DFT results

When La<sub>3</sub>Pd<sub>3</sub>Ag (space group C2/m) is calculated with DFT-r2SCAN, the field gradient Vzz (Ag) is 1.28 ×10²¹ V/m² and the field gradient's asymmetry (Ag) is 0.43.
We ran DFT-r2SCAN on Ho<sub>4</sub>NiB<sub>14</sub> (space group P4/mnc) and found that its field gradient Vzz (Ni) is 5.05 ×10²¹ V/m², its field gradient's asymmetry (Ni) is 0.00, its quadrupole coupling size (Ni) is 19.8 MHz and its highest NQR line (Ni) is 9.90 MHz.
We ran DFT-r2SCAN on NaAl<sub>2</sub>O<sub>2</sub>(PO<sub>4</sub>) (space group C2/c) and found that its field gradient Vzz (Na) is -1.01 ×10²¹ V/m², its field gradient's asymmetry (Na) is 0.78, its quadrupole coupling size (Na) is 2.53 MHz, its highest NQR line (Na) is 1.39 MHz, its field gradient Vzz (Al) is -1.68 ×10²¹ V/m² and its field gradient's asymmetry (Al) is 0.41.
We ran DFT-r2SCAN on Zn<sub>2</sub>GaCr<sub>3</sub>Se<sub>8</sub> (space group R-3m) and found that its field gradient Vzz (Zn) is 0.27 ×10²¹ V/m², its field gradient's asymmetry (Zn) is 0.00, its quadrupole coupling size (Zn) is 0.788 MHz, its highest NQR line (Zn) is 0.236 MHz, its field gradient Vzz (Ga) is -0.44 ×10²¹ V/m² and its field gradient's asymmetry (Ga) is 0.00.
We ran r2SCAN+U+rVV10 on TlFe<sub>2</sub>AuCl<sub>8</sub> (space group P-1) and found that its field gradient Vzz (Tl) is -8.46 ×10²¹ V/m², its field gradient's asymmetry (Tl) is 0.69, its field gradient Vzz (Fe) is 4.65 ×10²¹ V/m² and its field gradient's asymmetry (Fe) is 0.37.
We ran DFT-r2SCAN on Sr<sub>2</sub>CuGe<sub>2</sub>Si (space group Fmmm) and found that its field gradient Vzz (Cu) is 5.09 ×10²¹ V/m², its field gradient's asymmetry (Cu) is 0.24, its quadrupole coupling size (Cu) is 27.1 MHz, its highest NQR line (Cu) is 13.7 MHz, its field gradient Vzz (Ge) is 6.07 ×10²¹ V/m² and its field gradient's asymmetry (Ge) is 0.18.
When garnet-type Sr<sub>3</sub>Sc<sub>2</sub>Ge<sub>3</sub>O<sub>12</sub> is calculated with DFT-r2SCAN, the field gradient Vzz (Sr) is -7.37 ×10²¹ V/m², the field gradient's asymmetry (Sr) is 0.50, the quadrupole coupling size (Sr) is 54.4 MHz, the highest NQR line (Sr) is 8.88 MHz, the field gradient Vzz (Sc) is 2.44 ×10²¹ V/m² and the field gradient's asymmetry (Sc) is 0.00.
When Ta6Mo5Mn (space group Immm) is calculated with DFT-r2SCAN, the field gradient Vzz (Mn) is 0.35 ×10²¹ V/m², the field gradient's asymmetry (Mn) is 0.49, the quadrupole coupling size (Mn) is 2.78 MHz and the highest NQR line (Mn) is 0.801 MHz.
We ran r2SCAN+rVV10 on Na<sub>3</sub>PbIn<sub>3</sub>I<sub>8</sub> (space group R-3m) and found that its field gradient Vzz (Na) is 0.041 ×10²¹ V/m², its field gradient's asymmetry (Na) is 0.74, its quadrupole coupling size (Na) is 0.103 MHz, its highest NQR line (Na) is 0.056 MHz, its field gradient Vzz (Pb) is 0.71 ×10²¹ V/m² and its field gradient's asymmetry (Pb) is 0.00.
When SrGdAgSe<sub>2</sub>S (space group Cmcm) is calculated with r2SCAN+rVV10, the field gradient Vzz (Gd) is 4.46 ×10²¹ V/m², the field gradient's asymmetry (Gd) is 0.31, the quadrupole coupling size (Gd) is 137 MHz, the highest NQR line (Gd) is 69.6 MHz, the field gradient Vzz (Se) is 10.7 ×10²¹ V/m² and the field gradient's asymmetry (Se) is 0.03.
We ran r2SCAN+rVV10 on NH<sub>4</sub>In(HPO<sub>3</sub>)<sub>2</sub> (space group P6<sub>3</sub>mc) and found that its field gradient Vzz (N) is -0.046 ×10²¹ V/m², its field gradient's asymmetry (N) is 0.00, its quadrupole coupling size (N) is 0.022 MHz, its highest NQR line (N) is 0.017 MHz, its field gradient Vzz (In) is 0.68 ×10²¹ V/m² and its field gradient's asymmetry (In) is 0.00.
We ran DFT-r2SCAN on NaLi<sub>2</sub>AsS<sub>4</sub> (space group I-42m) and found that its field gradient Vzz (S) is 22.2 ×10²¹ V/m², its field gradient's asymmetry (S) is 0.01, its quadrupole coupling size (S) is 37.2 MHz and its highest NQR line (S) is 18.6 MHz.